DFT results

We ran PBEsol ΔSCF on r2SCAN+rVV10 geometries on a surface Ru atom (bonded to 6 Al and 4 Ru, and to Al of the adsorbate; level with the adsorbate-free surface's top heavy atom) beside reacted AlMeCl2 (split into CH3AlCl (on Ru) and Cl (on Al and Ru)) on clean RuAl(110) slab (at a coverage of 1.00/nm²) (remark: its lab check passed, but had no case like this; other products may be lower) and found that its Ru 3d5/2 CLS relative to the substrate component is 0.00 eV.